Calculated properties

r²SCAN predicts that monoclinic Cu2C5NH4SBr in Pc has a valence-band hole effective mass at an angle of 8° to a of 0.50 m₀, a hole effective mass at 8° from the normal to the ab plane of 2.2 m₀ and a hole mass along the b-axis of 24 m₀.